DFT results

Q: What does HSE06 give for Hf2P2O12S [Cc, monoclinic]?
A: The computed Eg^dir is 6.95 eV, the computed fundamental gap including spin–orbit effects is 6.84 eV and the computed smallest same-k valence-to-conduction gap with SOC is 6.90 eV.

Task: estimate the HSE06 result for Mg2CdTeSe2 [Cmc21].
Answer: computed Eg^dir 2.82 eV, computed fundamental gap including spin–orbit effects 2.63 eV and computed smallest same-k valence-to-conduction gap with SOC 2.63 eV

Q: What does HSE06 give for YAgSe2 [P212121]?
A: The computed Eg^dir is 2.05 eV and the computed fundamental gap including spin–orbit effects is 2.05 eV.

Task: estimate the HSE06 result for hexagonal BiPO4 [P3121].
Answer: computed Eg^dir 5.90 eV, computed fundamental gap including spin–orbit effects 4.94 eV and computed smallest same-k valence-to-conduction gap with SOC 4.99 eV
When BiPO4 (phase not stated) is measured, the band gap is 3.7 eV.

Task: estimate the HSE06 result for CaAgP [P21/m].
Answer: computed Eg^dir 0.58 eV, computed fundamental gap including spin–orbit effects 0.58 eV and computed smallest same-k valence-to-conduction gap with SOC 0.58 eV

Q: What does HSE06 give for ordered Cs0.5K0.5MgP [P4mm, tetragonal]?
A: The computed Eg^dir is 2.35 eV and the computed fundamental gap including spin–orbit effects is 2.23 eV.

Q: What does HSE06 give for FeOBr [Pmmn, orthorhombic]?
A: The computed Eg^dir is 2.29 eV.

Task: estimate the HSE06 result for Ca2LaTaN4 [Pmn21].
Answer: computed Eg^dir 3.20 eV, computed fundamental gap including spin–orbit effects 3.19 eV and computed smallest same-k valence-to-conduction gap with SOC 3.19 eV